Computed values

Crystal; System; Functional; Remark; Result
BH2OC(CF3)(CHC(CF3)(O))(ads) → BHOC(CF3)(CHC(CF3)(O))(ads) + H(ads) on Ir(111); -; harmonic transition-state theory on r2SCAN+rVV10//rev-vdW-DF2; "the same calculation in rev-vdW-DF2 missed its lab check on barriers; a bond is so stretched that an adsorbate may be little more than its pieces; a lower, chelated state may have been missed; the path may not begin at the reactant's pose; no saddle was found on the path"; "log10 of the forward rate constant in s⁻¹ at 200 °C 12.9; log10 of the forward rate constant in s⁻¹ at 300 °C 13.0; log10 of the forward rate constant in s⁻¹ at 400 °C 13.0"
the reaction CCCHCCC* → CCHCC* + C2* on Al/Ir-terminated IrAl(110) precovered with 15.6 Al per nm²; 1.02 nm² cell; harmonic transition-state theory on r2SCAN+rVV10//rev-vdW-DF2; "the same calculation in rev-vdW-DF2 missed its lab check on clean surfaces' barriers; the surface itself rearranges; an adsorbed state may be short-lived; the barrier may be too high, as the path starts above the reactants' lowest state"; "log10 of the forward rate constant in s⁻¹ at 200 °C -3.6; log10 of the forward rate constant in s⁻¹ at 300 °C -0.6; log10 of the forward rate constant in s⁻¹ at 400 °C 1.5; 300 °C reverse rate constant per site at unit coverages, log10(k/s⁻¹) -1.5"
HfH(NH2)Cl(ads) → Hf(NH2)Cl(ads) + H(ads) on HfN(100) with mixed Hf/N termination; -; harmonic transition-state theory on r2SCAN+rVV10//rev-vdW-DF2; the same calculation in rev-vdW-DF2 missed its lab check on barriers; "log10 of the forward rate constant in s⁻¹ at 200 °C 5.9; log10 of the forward rate constant in s⁻¹ at 300 °C 7.2; log10 of the forward rate constant in s⁻¹ at 400 °C 8.1; 300 °C reverse rate constant per site at unit coverages, log10(k/s⁻¹) 9.2"
the reaction MoO2* → MoO* + O* on Mo(110) precovered with 7.1 C per nm²; 1.12 nm² cell; harmonic transition-state theory on rev-vdW-DF2; "this method missed its lab check on clean surfaces' barriers; the surface itself rearranges; the layer has a lower arrangement that the search missed; the search may have missed a lower arrangement of the layer; may include a further rebuilding of the surface"; "log10 of the forward rate constant in s⁻¹ at 200 °C -1.0; log10 of the forward rate constant in s⁻¹ at 300 °C 1.5; log10 of the forward rate constant in s⁻¹ at 400 °C 3.2"
reaction Zr(CH3)2Cp2* → Zr(CH2)(CH3)Cp2* + H* on Al-terminated D023-ZrAl3(110); -; harmonic transition-state theory on RPBE//rev-vdW-DF2; "the barrier may be too low, as DFT didn't follow the whole path; the reactant is unbound in this method, so this means little"; "log10 of the forward rate constant in s⁻¹ at 200 °C 2.3; log10 of the forward rate constant in s⁻¹ at 300 °C 4.2; log10 of the forward rate constant in s⁻¹ at 400 °C 5.5"
reaction Ru(Me-amd)2(CO)2* → Ru(CH3NC(CH3)NCH2)(Me-amd)(CO)2* + H* on Al-terminated RuAl(100) precovered with 1.9 CH3CH(CH2)CH3 per nm²; 1.61 nm² cell, Me-amd: N,N'-dimethylacetamidinate; harmonic transition-state theory on rev-vdW-DF2; "this method missed its lab check on clean surfaces' barriers; may be too fast, as any rise to the separated fragments isn't counted"; "log10 of the forward rate constant in s⁻¹ at 200 °C 1.5; log10 of the forward rate constant in s⁻¹ at 300 °C 3.4; log10 of the forward rate constant in s⁻¹ at 400 °C 4.8"
SiH3CH3* → SiH2CH3* + H* on Ni/Si-terminated NiSi(111) with 0.6 iPr-dad per nm²; 1.54 nm² cell, iPr-dad: 1,4-diisopropyl-1,4-diazabutadiene; harmonic transition-state theory on RPBE//rev-vdW-DF2; "an adsorbed state may be short-lived; the saddle is mainly another motion than the bond's breaking; the reactant is unbound in this method, so this means little"; "log10 of the forward rate constant in s⁻¹ at 200 °C 7.7; log10 of the forward rate constant in s⁻¹ at 300 °C 8.4; log10 of the forward rate constant in s⁻¹ at 400 °C 8.8"
elementary step SiH3CH3* → CH3* + SiH3* on the Si-terminated C54-TiSi2(111) slab bearing 8.8 Br per nm²; 1.36 nm² of surface per periodic cell; harmonic transition-state theory on RPBE//rev-vdW-DF2; "the surface itself rearranges; an adsorbed state may be short-lived; the layer has a lower arrangement that the search missed; the search may have missed a lower arrangement of the layer; may include a further rebuilding of the surface; the layer is metastable; only an estimate, as no saddle converged; the reactant is unbound in this method, so this means little"; "log10 of the forward rate constant in s⁻¹ at 200 °C -25.1; log10 of the forward rate constant in s⁻¹ at 300 °C -19.1; log10 of the forward rate constant in s⁻¹ at 400 °C -14.9"
reaction Mo(PF3)* → Mo* + PF3* on Mo/Si-terminated tetragonal MoSi2(110); -; harmonic transition-state theory on rev-vdW-DF2; "this method missed its lab check on barriers; a ligand is bound by another atom than usual; the saddle has no imaginary mode on a rigid slab"; "log10 of the forward rate constant in s⁻¹ at 200 °C 10.5; log10 of the forward rate constant in s⁻¹ at 300 °C 10.9; log10 of the forward rate constant in s⁻¹ at 400 °C 11.1"
dissociation of adsorbed ZnF into adsorbed Zn and F on Pt(111); -; harmonic transition-state theory on RPBE//rev-vdW-DF2; -; "log10 of the forward rate constant in s⁻¹ at 200 °C -3.8; log10 of the forward rate constant in s⁻¹ at 300 °C -1.1; log10 of the forward rate constant in s⁻¹ at 400 °C 0.8; 300 °C reverse rate constant per site at unit coverages, log10(k/s⁻¹) 11.8"
O2* dissociation to 2 O* on Rh(111) + 2.5 Me-amd/nm²; 1.57 nm² cell, Me-amd: N,N'-dimethylacetamidinate; harmonic transition-state theory on RPBE//rev-vdW-DF2; -; "log10 of the forward rate constant in s⁻¹ at 200 °C 11.9; log10 of the forward rate constant in s⁻¹ at 300 °C 12.1; log10 of the forward rate constant in s⁻¹ at 400 °C 12.2; 300 °C reverse rate constant per site at unit coverages, log10(k/s⁻¹) -8.6"
step CCHCHCHC* → CHCHC* + CHC* on the θ phase of CuAl2, (101) facet, Al/Cu-terminated; -; harmonic transition-state theory on RPBE//rev-vdW-DF2; the barrier may be too low, as DFT didn't follow the whole path; "log10 of the forward rate constant in s⁻¹ at 200 °C 1.5; log10 of the forward rate constant in s⁻¹ at 300 °C 3.7; log10 of the forward rate constant in s⁻¹ at 400 °C 5.2; 300 °C reverse rate constant per site at unit coverages, log10(k/s⁻¹) 7.3"
reaction cyclo[CH(SiH3)CHCHCHCH]* → (Cp)* + SiH3* on Si-terminated ZrSi2(021) (axes c < a < b); -; harmonic transition-state theory on RPBE//rev-vdW-DF2; -; "log10 of the forward rate constant in s⁻¹ at 200 °C 4.2; log10 of the forward rate constant in s⁻¹ at 300 °C 5.6; log10 of the forward rate constant in s⁻¹ at 400 °C 6.7; 300 °C reverse rate constant per site at unit coverages, log10(k/s⁻¹) -1.3; log10 of the reactive sticking probability at 300 °C -12.7"
reaction Ru(acac)2(CO)2* → Ru(acac)(CO)2* + acac* on Ru(10-15) precovered with 5.9 NH per nm²; 1.69 nm² cell, acac: acetylacetonate; harmonic transition-state theory on r2SCAN+rVV10//rev-vdW-DF2; "the same calculation in rev-vdW-DF2 missed its lab check on clean surfaces' barriers; the layer rearranges into a higher form than its reference, and a lower one may exist; the search may have missed a lower arrangement of the layer; DFT didn't follow the whole path; may be too fast, as any rise to the separated fragments isn't counted"; "log10 of the forward rate constant in s⁻¹ at 200 °C -4.4; log10 of the forward rate constant in s⁻¹ at 300 °C -1.0; log10 of the forward rate constant in s⁻¹ at 400 °C 1.5; log₁₀ of the reaction probability per gas-surface collision at 300 °C, without blocking by the layer 0.0"
reaction Al(CH3CH(CH2)CH3)3Cl* + Cu* → Al(CH3CH(CH2)CH3)2Cl* + Cu(CH3CH(CH2)CH3)* on Al/Cu-terminated η2-CuAl(001) (axes b < c < a); -; harmonic transition-state theory on rev-vdW-DF2; "this method missed its lab check on barriers; only an estimate, as no saddle converged"; "log10 of the forward reaction rate per site in s⁻¹ at unit coverages and 200 °C 6.3; log10 of the forward reaction rate per site in s⁻¹ at unit coverages and 300 °C 7.5; log10 of the forward reaction rate per site in s⁻¹ at unit coverages and 400 °C 8.4; 300 °C reverse rate constant per site at unit coverages, log10(k/s⁻¹) -0.8"
reaction Si(CH3)(N(CH3)2)* → N(CH3)2* + SiCH3* on W(110); -; harmonic transition-state theory on r2SCAN+rVV10//rev-vdW-DF2; the same calculation in rev-vdW-DF2 missed its lab check on barriers; "log10 of the forward rate constant in s⁻¹ at 200 °C 5.8; log10 of the forward rate constant in s⁻¹ at 300 °C 7.2; log10 of the forward rate constant in s⁻¹ at 400 °C 8.1; 300 °C reverse rate constant per site at unit coverages, log10(k/s⁻¹) 0.3"
Ni(tmeda)Cl2* + AlH(CH3)2* → Ni(tmeda)Cl* + AlH(CH3)2Cl* on NiAl(100) (Al-terminated); tmeda: tetramethylethylenediamine; harmonic transition-state theory on RPBE//rev-vdW-DF2; "the barrier may be far too high, as the path may not begin at the reactant's lowest pose; only an estimate, as no saddle converged"; "log10 of the forward reaction rate per site in s⁻¹ at unit coverages and 200 °C 7.2; log10 of the forward reaction rate per site in s⁻¹ at unit coverages and 300 °C 8.1; log10 of the forward reaction rate per site in s⁻¹ at unit coverages and 400 °C 8.7"
elementary step Si2Cl6* → 2 SiCl3* on a Mo3Si(110) slab with Si termination and 3.0 CO/nm² precoverage; 1.35 nm² of surface per periodic cell; harmonic transition-state theory on r2SCAN+rVV10//rev-vdW-DF2; "the same calculation in rev-vdW-DF2 missed its lab check on clean surfaces' barriers; DFT didn't follow the whole path; may be too fast, as any rise to the separated fragments isn't counted"; "log10 of the forward rate constant in s⁻¹ at 200 °C 2.1; log10 of the forward rate constant in s⁻¹ at 300 °C 3.9; log10 of the forward rate constant in s⁻¹ at 400 °C 5.1"
TaF5* → TaF4* + F* on Cl-precovered, Si-terminated TaSi2(10-12) (7.9 Cl/nm²); 1.53 nm² of surface per periodic cell; harmonic transition-state theory on optB88-vdW//rev-vdW-DF2; "the same calculation in rev-vdW-DF2 missed its lab check on clean surfaces' barriers; the surface itself rearranges; the layer rearranges into a lower form than its reference; counts from the reactant's rearranged layer; the top may be too high, as its layer is in a higher form than the reactant's; may include a further rebuilding of the surface; may be too fast, as any rise to the separated fragments isn't counted"; "log10 of the forward rate constant in s⁻¹ at 200 °C -7.1; log10 of the forward rate constant in s⁻¹ at 300 °C -3.9; log10 of the forward rate constant in s⁻¹ at 400 °C -1.7"
the reaction Co(EtCp)2* → Co(cyclo[C(CHCH3)CHCHCHCH])(EtCp)* + H* on Si-terminated CoSi2(111) precovered with 4.0 CH3 per nm²; 1.49 nm² cell; harmonic transition-state theory on optB88-vdW//rev-vdW-DF2; "the same calculation in rev-vdW-DF2 missed its lab check on clean surfaces' barriers; includes a transfer of charge that depends on the cell, and is probably overstated; may be too fast, as any rise to the separated fragments isn't counted"; "log10 of the forward rate constant in s⁻¹ at 200 °C 2.3; log10 of the forward rate constant in s⁻¹ at 300 °C 4.2; log10 of the forward rate constant in s⁻¹ at 400 °C 5.5"
TaF5* → TaF4* + F* on I-precovered, Al-terminated Al3Ta(110) (2.9 I/nm²); 1.4 nm² of surface per periodic cell; harmonic transition-state theory on rev-vdW-DF2; "this method missed its lab check on clean surfaces' barriers; an adsorbed state may be short-lived"; "log10 of the forward rate constant in s⁻¹ at 200 °C 12.0; log10 of the forward rate constant in s⁻¹ at 300 °C 12.1; log10 of the forward rate constant in s⁻¹ at 400 °C 12.2"
reaction MoHCp2* → MoCp2* + H* on Si-terminated Mo5Si3(110); -; harmonic transition-state theory on optB88-vdW//rev-vdW-DF2; the same calculation in rev-vdW-DF2 missed its lab check on barriers; "log10 of the forward rate constant in s⁻¹ at 200 °C 7.6; log10 of the forward rate constant in s⁻¹ at 300 °C 8.6; log10 of the forward rate constant in s⁻¹ at 400 °C 9.3; 300 °C reverse rate constant per site at unit coverages, log10(k/s⁻¹) 3.2"